Simulation summary

crystal	space group	case	theory	result
1T-HfSe2	P-3m1	+2.4% shear strain between [11-20] and [0001]	MACE-MPA-0+D3(BJ) (machine-learned potential)	strain energy per atom 0.576 meV atom⁻¹; τ 0.324 GPa
Ba₂TiSnO₆	No. 225	ε_biax = -2.4% in the (001) plane	PET-OMat-S (machine-learned potential)	strain energy per atom 15.02 meV atom⁻¹; avg. in-plane stress (+ = tension) -7.615 GPa
Fe₃Pt₃Pd₂Ni₄	No. 25	shear strain of +1.12% between the [010] and [100] directions	PET-OMat-S (machine-learned potential)	strain energy per atom 0.581 meV atom⁻¹; τ 1.262 GPa
hexagonal VSi₂	-	-1.5% uniaxial strain parallel to [11-20]	PET-OMat-S (machine-learned potential)	strain energy per atom 2.882 meV atom⁻¹; σ (uniaxial, tension positive) -4.996 GPa